Computed values

the reactant complex of the gas-phase ligand exchange SiH2ClCH3 + BH3 → SiH3Cl + BH2CH3, singlet | ωB97X-D3(BJ) | Si-C distance (bond that the reaction breaks) 1.85 Å | Si-C Mayer bond order (bond that the reaction breaks) 1.17 | B-H distance (bond that the reaction breaks) 1.23 Å | B-H Mayer bond order (bond that the reaction breaks) 0.64 | Si-H distance (bond that the reaction forms) 1.88 Å | Si-H Mayer bond order (bond that the reaction forms) 0.30
transition state of the gas-phase ligand exchange Si(CH3)3(N(CH3)2) + SiCl(CH3)3 → SiCl(CH3)2(N(CH3)2) + Si(CH3)4, elementary reaction 1 of 2 in the spin-singlet route | ωB97X-D3(BJ) | Si-C distance (bond that the reaction forms) 2.31 Å | Si-C Mayer bond order (bond that the reaction forms) 0.48
the transition state of the gas-phase ligand exchange Ti(CH3)2Cp2 + SiH2Cl2 → Ti(CH3)Cp2Cl + SiH2ClCH3, singlet path | ωB97X-D3(BJ) | Si-C distance (forming bond) 1.90 Å | Si-C Mayer bond order (forming bond) 0.99